Calculated properties

DFT (r2SCAN) gives NiFe (P42/mmc) (started as Pmmm) an enthalpy of formation of -0.1 eV per atom. hybrid DFT (HSE06) predicts that rhombohedral Y2CoCrO6 (R-3) has an enthalpy of formation of -2.8 eV per atom.